First-principles data

At the DD-r²SCAN level, the complex formed by Mg at the Hf position and Nb at the Hf position in monoclinic hafnium oxide (lowest-energy configuration for each charge state) (remark: the pair may not be bound; not checked against measurements) shows a ΔV_rel (q = -3, E_F = E_V) of 7.6 Å3 and a relaxation volume at charge -3, Fermi level at the bottom of the conduction band of 3.9 Å3. According to rev-vdW-DF2, an ordered monolayer of the carboxylic acid C12H24O3 (R-COOH → RCOO* + H*, R = 11-hydroxyundecyl, H* on a surface anion) on bare m-ZrO2(-111) surface (surface density 2.25 molecules per nm², 1 in each cell) has a total number of gauche linkages in the tails of 1 per cell, a mean count of surface attachment bonds of 2 per molecule and an average length of the bonds between the molecule's oxygen and surface zirconium of 2.22 angstrom. According to r2SCAN meta-GGA, Gd at the In position in bixbyite indium oxide [Ia-3, #206] (neutral defect on the C2 indium site) has a smallest eigenvalue of the on-site force-constant matrix of Gd of 14.5 eV/Å², a Gd self-force constant in the principal direction of intermediate stiffness of 17.6 eV/Å² and an on-site force constant of Gd along the stiffest direction of 19.2 eV/Å². At the binary-encounter-Bethe (BEB) theory on G0W0 levels//ωB97X-D3(BJ) level, gaseous TaF4(OiPr) (name: tetrafluoro(isopropoxo)tantalum) (remark: not checked against measurements) shows a total electron-impact ionization cross section Q_ion(15 eV) of 0.506 Å², a total electron-impact ionization cross section Q_ion(20 eV) of 3.72 Å², a total electron-impact ionization cross section Q_ion(30 eV) of 9.45 Å², a total electron-impact ionization cross section Q_ion(50 eV) of 15.1 Å², a total electron-impact ionization cross section Q_ion(70 eV) of 17.2 Å² and a total electron-impact ionization cross section Q_ion(100 eV) of 17.9 Å². At the DFT (PBEsol) level, grain-boundary diffusion of N in the bcc Mo Σ13 (510)[001] symmetric tilt boundary (remark: the same calculation in r2SCAN missed its lab check) shows a diffusion activation energy along [001], including any defect formation of 0.79 eV, a diffusion activation energy along [1-50], including any defect formation of 2.41 eV, a minimum activation energy over directions, referenced to bulk diffusion of 0.00 eV and an effective boundary activation energy with segregation, Q_gb + E_seg, minus the bulk activation energy (lowest-Q direction) of -1.93 eV. According to r²SCAN on HSE06 geometries, Rh on Zn's site in wurtzite ZnO [P63mc] (charge +1, spin 1, about C3v symmetry, nucleus: Zn with 4 O at 1.96 to 1.97 Å, 3.34 Å from the atom with the most spin, mean of 6 alike) has a quadrupole coupling constant of ⁶⁷Zn of 6.35 MHz and a net spin within the atom's Voronoi cell of 0.009 electrons. According to rev-vdW-DF2, S in place of one Si atom in the top plane of the Co/Si-terminated CoSi2(110) surface (remark: this method missed its lab check on pure metals) has a S_Si defect formation energy with chemical potentials from gas-phase H2S minus H2 for S and the elemental solid for Si of -0.64 eV and a solute segregation energy (zero at the corresponding site 3.8 Å deep, negative where this site is more stable) of -1.39 eV. At the r2SCAN meta-GGA level, an isolated [110] nanowire with a diameter of 1.67 nm, made of rhodium [Fm-3m, #225] (43 atoms per unit cell) (remark: magnetic here, unlike the bulk, perhaps spuriously; functionals differ widely on its moments) shows a g(E_F), electronic density of states per atom at the Fermi level of 1.42 states/(eV atom). According to PBE0-D3(BJ)/SMD//B3LYP-D4, GeH(OH)2-GeH3 + H2O + H3O⁺ in water, Ge-Ge bond cleavage by acid hydrolysis (cluster model of germanium) (reactants plus 3 explicit H2O, etchant conc. 1 M, direct non-adduct route) (remark: this method missed its lab check; probably too high, as the hydronium must stay beside the bond; ωB97M-V's barriers for Ge and SiGe are far above those from measured etch rates) has a Gibbs free energy barrier at 25 °C (largest rise from the reactants or any preceding minimum) of 187.5 kJ mol⁻¹ and a lg(k/s⁻¹) per bond from Eyring theory at 25 °C and c(etchant) = 1 mol/L of -20.1. At the r2SCAN meta-GGA level, a Zn atom (bonded to 2 O and 1 H; to 3 O without the defect; 1.45 Å from the defect) at an O vacancy holding one H (charge -1; as H on metal; the missing O was bonded to 1 Ga and 3 Zn; nearest metals Zn at 1.5 Å, Ga at 1.7 Å, Zn at 2.0 Å, Zn at 2.3 Å and Ga at 3.4 Å) in amorphous In-Ga-Zn-O (In:Ga:Zn = 1:3:6) (remark: not checked against measurements; a learned potential made the glass; metals trap two of the electrons, and in HSE06 such forms are almost never as stable as charge +1; without the cell's charged background, about 0.2 eV higher per unit of positive charge; with the core hole its sign may differ) shows a ΔE_B(Zn 1s, initial state) with respect to the pristine-film Zn average of 0.78 eV and a defect-induced initial-state shift in the Zn 1s binding energy of the same atom of 0.11 eV. At the r2SCAN meta-GGA level, Ni at the Σ27 (115)[1-10] symmetric tilt grain boundary in fcc Cu (substituting for Cu 0.7 Å from the boundary plane, one solute atom per 1.00 nm²) (remark: this method missed its lab check) shows a solute binding energy relative to a substitutional site in bulk Cu, negative if bound of 0.01 eV. According to LAK on r²SCAN geometries, an O atom (bonded to 1 In, 1 Ga and 2 Zn; 2.92 Å from the defect) at interstitial H (charge -1; as H on metal; nearest metals In at 1.9 Å, In at 2.2 Å, Ga at 2.8 Å, Zn at 2.9 Å and In at 2.9 Å) in amorphous In-Ga-Zn-O (In:Ga:Zn = 3:1:1) (remark: such values missed their lab check; a learned potential made the glass; usually not the lowest form at this charge) has a C_Q (e²qQ/h) of ¹⁷O of -2.96 MHz.